r²SCAN+rVV10 gives Hf2ReN5 (space group Pnnm) a total magnetic moment per atom of 0.0 Bohr magnetons per atom.
r²SCAN+rVV10 gives Bi7Te8Se2Cl2 (space group R-3m) an atomic volume of 33 Å^3/atom.
DFT-r2SCAN gives BaScHfAsSe3 (space group Pnma) a bulk modulus of 63 GPa.
r²SCAN+U predicts that MoTeO6 (space group P2_1/c) (element: O) has a surface oxygen vacancy formation energy of -0.09 eV.